First-principles data

DyNa3Cl6 [P21/c], Mg_{Dy} by hybrid DFT (HSE06) (remark: 4f levels left out) -> transition level above valence band (+1/-1) 1.14 eV, transition level below conduction band (+1/-1) 5.62 eV